Computed values

Formula & Space group & Case & Theory & Bader charge of the Na atom (defect charge +1) [e] \\
\hline
cubic STO & Pm-3m, #221 & Na replacing Ti & r2SCAN & 0.87 \\
rhombohedral Bi3 Sb1 Te6 & R-3m, #166 & Na interstitial, ordered phase of the alloy & r2SCAN+rVV10 & 0.82 \\